At the r²SCAN level, orthorhombic La₄Ge₂SSe (space group Cmmm, no. 65) (pressurized to 0.5 GPa) shows an electronic density of states near the Fermi level (within about 0.2 eV) of 0.242 states/eV per atom. At the OFR2 level, tetragonal Sc₄Fe₂O (space group I4/mmm, no. 139) shows an electronic density of states near the Fermi level (within about 0.2 eV) of 0.974 states/eV per atom, a spin polarisation near the Fermi level of -27.22 % and a largest local magnetic moment (spin contribution) of 2.055 Bohr magnetons. At the GGA-PBEsol level, monoclinic PbHg₄S₃Se₂ (space group C2/m, no. 12) shows an electronic density of states near the Fermi level (within about 0.2 eV) of 0.185 states/eV per atom. At the WC level, tetragonal Sc₄CAs₂ (space group I4/mmm, no. 139) shows an electronic density of states near the Fermi level (within about 0.2 eV) of 0.836 states/eV per atom. According to GGA-PBEsol, Ni5B2 (space group Cmmm) has an electronic density of states near the Fermi level (within about 0.2 eV) of 0.938 states/eV per atom, a spin polarisation near the Fermi level of -21.84 %, a largest local magnetic moment (spin contribution) of 0.380 Bohr magnetons, a spin-orbit-induced magnetic anisotropy energy (positive for an easy axis) of -0.020 meV/atom, a MAE density (easy axis if positive) of -0.356 MJ/m³ and a local orbital moment on the most magnetic species of 0.015 Bohr magnetons. At the AM05 level, hexagonal Mg₂PtAl (space group P6₃/mmc, no. 194) shows an electronic density of states near the Fermi level (within about 0.2 eV) of 0.280 states/eV per atom. According to AM05, orthorhombic Cu₂GeSTe₂ (space group Imm2, no. 44) ([100], [010] shear strain component = +2.25%) has an electronic density of states near the Fermi level (within about 0.2 eV) of 0.271 states/eV per atom. According to HISS, TaIrCo4 (space group F-43m) (-1.5% biaxial strain in the (001) plane) (remark: doubtful: the cells may be in different spin or electronic states, so their differences needn't come from the stated change) has an electronic density of states near the Fermi level (within about 0.2 eV) of 0.278 states/eV per atom, a spin polarisation near the Fermi level of -72.29 % and a largest local magnetic moment (spin contribution) of 2.094 Bohr magnetons. At the GGA-PBEsol level, tetragonal FeNi₅ (space group P4/mmm, no. 123) (+3% biaxial strain in (001), no Poisson relaxation) shows an electronic density of states near the Fermi level (within about 0.2 eV) of 1.335 states/eV per atom, a spin polarisation near the Fermi level of -73.38 %, a largest local magnetic moment (spin contribution) of 2.699 Bohr magnetons, a strain energy Es of 26.58 meV/atom and a mean biaxial stress (tension positive) of 12.54 GPa. At the HSE level, monoclinic B₃AsSb₂ (space group Cm, no. 8) shows an electronic density of states near the Fermi level (within about 0.2 eV) of 0.105 states/eV per atom. According to HSE, ZrTe (space group P-6m2) has an electronic density of states near the Fermi level (within about 0.2 eV) of 0.093 states/eV per atom. According to r²SCAN, tetragonal Ti₂Ag₃ (space group I4/mmm, no. 139) has an electronic density of states near the Fermi level (within about 0.2 eV) of 0.612 states/eV per atom, a spin polarisation near the Fermi level of -0.02 % and a largest local magnetic moment (spin contribution) of 0.920 Bohr magnetons. According to rMS-RPBEl, hexagonal Sn₆CuTeSe (space group P-6, no. 174) has an electronic density of states near the Fermi level (within about 0.2 eV) of 0.469 states/eV per atom. At the HISS level, U2PdC2 (space group I4/mmm) shows an electronic density of states near the Fermi level (within about 0.2 eV) of 0.136 states/eV per atom, a spin polarisation near the Fermi level of 65.21 % and a largest local magnetic moment (spin contribution) of 1.674 Bohr magnetons. At the r²SCAN level, tetragonal VFe₂Ni₃ (space group P4/mmm, no. 123) (+2.4% biaxial strain in (001), no Poisson relaxation) shows an electronic density of states near the Fermi level (within about 0.2 eV) of 0.699 states/eV per atom, a spin polarisation near the Fermi level of -25.09 % and a largest local magnetic moment (spin contribution) of 2.921 Bohr magnetons. At the GGA-PBEsol level, rhombohedral Y₃C (space group R-3m, no. 166) (pressurized to 1.5 GPa) shows an electronic density of states near the Fermi level (within about 0.2 eV) of 1.032 states/eV per atom and a mean Fermi speed of 1.985 10⁵ m/s. According to GGA-PBEsol, Sc3PtCu2Al3 (space group P-62m) has an electronic density of states near the Fermi level (within about 0.2 eV) of 0.561 states/eV per atom. At the r²SCAN level, orthorhombic Cd₂LaRh (space group Cmcm, no. 63) shows an electronic density of states near the Fermi level (within about 0.2 eV) of 0.535 states/eV per atom. According to SOGGA, monoclinic Ca₃Hg₂As₄ (space group C2/m, no. 12) (with the lattice vectors of Ca₃Zn₂As₄) has an electronic density of states near the Fermi level (within about 0.2 eV) of 0.157 states/eV per atom. According to MN15-L, rhombohedral Sc₂InN (space group R-3m, no. 166) has an electronic density of states near the Fermi level (within about 0.2 eV) of 0.476 states/eV per atom and a mean Fermi speed of 4.943 10⁵ m/s. According to WC, tetragonal ZnGa₃ (space group P4/mmm, no. 123) (under uniaxial strain of +1.5% in the [110] direction, other dimensions fixed) has an electronic density of states near the Fermi level (within about 0.2 eV) of 0.407 states/eV per atom and a mean Fermi speed of 11.58 10⁵ m/s. According to vdW-DF-cx, 1T-VS₂ (pressurized to 3 GPa) has an electronic density of states near the Fermi level (within about 0.2 eV) of 0.703 states/eV per atom and a mean Fermi speed of 3.306 10⁵ m/s. At the HISS+SOC level, rhombohedral Pt₂Sn₅ (space group R-3m, no. 166) shows an electronic density of states near the Fermi level (within about 0.2 eV) of 0.292 states/eV per atom. According to HSE, tetragonal Ta₂WGe₂ (space group P4/mbm, no. 127) (+3% biaxial strain in (001), no Poisson relaxation) has an electronic density of states near the Fermi level (within about 0.2 eV) of 0.435 states/eV per atom.